{"formula": "MgZr3Ir2NiAl2", "sg": "Amm2, #38", "xc": "HSE06 hybrid DFT", "calculated band gap [eV]": 0.00}
{"formula": "Ti3Zn2O", "sg": "P4_132, #213", "case": "(001) face, 5.1 Å film", "xc": "HISS", "remark": "doubtful: it includes the strain energy of another functional's geometry", "surface energy [J/m²]": 2.08}
{"formula": "Cu8O7", "sg": "I-4m2, #119", "case": "neutral vacant O site (Va_O) (site 5 of 5), 30-atom cell", "xc": "r2SCAN meta-GGA", "mean outward shift of the defect site's first shell of neighbours [Å]": 0.003, "largest shift of a host atom [Å]": 1.543}
{"formula": "BaSnRhGe2", "sg": "Fmm2", "xc": "DFT (PBEsol)", "elastic Debye temperature [K]": 273.2}
{"formula": "Ga7As2Sb5", "sg": "Cm", "case": "Sn substituting for Sb (site 5 of 5), 1 in 15", "xc": "PET-MAD-S 1.6+D3(BJ) (machine-learned potential)", "substitution energy [eV]": 0.82}
{"formula": "Sc3Pd12In", "sg": "P4/mmm", "xc": "r2SCAN meta-GGA", "energy of formation [eV per atom]": -0.79}
{"formula": "ZnGePAs", "sg": "I212121", "case": "Sn substituting for Ge, 1 in 8", "xc": "r²SCAN+D3(BJ)", "substitution energy [eV]": 0.10}
{"formula": "BaMnP2S8", "sg": "P-3, #147", "case": "Si atom occupying a P lattice site (Si_P), 1 in 6", "xc": "r2SCAN meta-GGA", "net spin moment of the cell [μB]": 8, "largest spin moment on one atom [μB]": 3.156}
{"formula": "Au2Cu13", "sg": "P-1, #2", "xc": "DFT (PBEsol)", "remark": "without LO-TO splitting", "top optical phonon [cm⁻¹]": 237}
{"formula": "MgCdHgS3", "case": "film with its surfaces parallel to the (010) planes, about 8 Å thick ({100} on the underlying tetragonal axes), with Te for the outermost S", "xc": "PBEsol+D3", "electron affinity [eV]": 4.01}
{"formula": "Ti2Ni2Ga", "sg": "P4/mbm, #127", "case": "(100) face, 10.0 Å film", "xc": "HSE06 hybrid DFT", "remark": "doubtful: it includes the strain energy of another functional's geometry", "surface energy [J/m²]": 2.39}
{"formula": "Sc2CrH6", "sg": "Fm-3m, #225", "xc": "HLE16", "remark": "doubtful", "hole mass (harmonic mean over directions) [m_e]": 4.373}
{"formula": "MgLa2IrO6", "sg": "P2_1/c, #14", "case": "(010) face, 5.6 Å film", "xc": "HSE06 hybrid DFT", "ionization potential [eV]": 5.21}
{"formula": "CaIn6Ga", "sg": "P4/mmm, #123", "case": "neutral vacant In site (Va_In) (site 1 of 2), 32-atom cell", "xc": "HISS", "density of states within about 0.4 eV of the Fermi level [states/eV per atom]": 0.393}
{"formula": "LuLi5", "sg": "C2/m, #12", "xc": "PET-OMAD-S (machine-learned potential)", "elastic Debye temperature [K]": 191.9}
{"formula": "WCr2", "sg": "I4/mmm, #139", "xc": "SCAN+rVV10", "density of states within about 0.2 eV of the Fermi level [states/eV per atom]": 0.562, "mean Fermi velocity [10⁵ m/s]": 5.379}
{"formula": "Cu4In3Sn", "sg": "Pmm2", "case": "neutral In-on-Sn antisite, 32-atom cell, from the pure elements", "xc": "MS-PBEl", "remark": "doubtful: it includes the strain energy of another functional's geometry", "defect formation energy [eV]": 0.07}
{"formula": "tetragonal iron disilicide", "case": "(101) face, 9.5 Å film", "xc": "MACE-MPA-0 (machine-learned potential)", "surface energy [J/m²]": 1.65}
{"formula": "Mo2CrPtN", "sg": "P4/mmm", "case": "neutral Cr-on-Mo antisite, 30-atom cell", "xc": "DFT (PBEsol)", "density of states within about 0.4 eV of the Fermi level [states/eV per atom]": 0.989, "spin polarisation near the Fermi level [%]": 0.33, "net spin moment of the cell [μB]": 3.918, "largest spin moment on one atom [μB]": 1.324}
{"formula": "KNaGdTaO5", "sg": "P4/nmm, #129", "case": "S atom occupying an O lattice site (S_O) (4-fold site), 1 in 20", "xc": "HSE06 hybrid DFT", "calculated widest gap near the Fermi level [eV]": 4.456, "calculated gap between filled and empty levels [eV]": 4.456, "net spin moment of the cell [μB]": 28, "largest spin moment on one atom [μB]": 6.945}
{"formula": "W2Co3Ni3", "sg": "R32", "case": "(10-10) surface, 3.9 Å film", "xc": "EAM (force field)", "surface energy [J/m²]": 1.68}
{"formula": "MnAsSe4", "sg": "C2/m, #12", "xc": "HSE06 hybrid DFT", "remark": "doubtful: it includes the strain energy of another functional's geometry", "energy of formation [eV per atom]": -0.21}
{"formula": "ordered HfSe0.5Te1.5", "sg": "Pm, #6", "case": "2D form, 1 layer", "xc": "HISS", "remark": "doubtful", "electron affinity [eV]": 4.67}
{"formula": "Sc2Mn2Ga2C", "sg": "C2/m", "xc": "r2SCAN meta-GGA", "energy of formation [eV per atom]": -0.42}